First-principles data

Within r2SCAN ΔSCF on r2SCAN+rVV10 geometries, a Ru atom (bonded to 5 O, and to 2 Ru of the surface) of intact adsorbed Ru(acac)3 on pristine ruthenium (0001) substrate (surface concentration Γ = 0.63 nm⁻²) (remark: its lab check passed, but had no case like this; partly dissociated, with a bond stretched by over 18%; less sure for a transition metal in a compound) is found to have a Ru 3d5/2 core-level binding energy (CLBE, Fermi-level reference, aligned to one measured peak) of 280.62 eV, a ΔBE(Ru 3d5/2) vs. the substrate peak of 0.63 eV, an initial-state contribution to the Ru 3d5/2 core-level shift relative to the substrate peak of 0.38 eV and a Ru 3d5/2 XPS shift due to final-state effects, measured from the substrate's own peak of 0.25 eV.